r2SCAN-D4/SMD//B3LYP-D4 predicts that the aqueous-phase reaction of OH⁻/N(CH₃)₄⁺ with the low-k OSG model cluster Si(OSiH₃)₃–CH₃ that breaks the Si–C bond (extra explicit H2O: 3, etchant: 1 mol/L, preassociated, mechanism: associative) (remark: this method missed its lab check) has a ΔG‡ at 25 °C (maximum rise in G from the reactants or any prior minimum) of 128.2 kJ/mol and a log10 of the Eyring rate constant per bond (s⁻¹) at 25 °C and 1 M preassociated etchant of -9.7.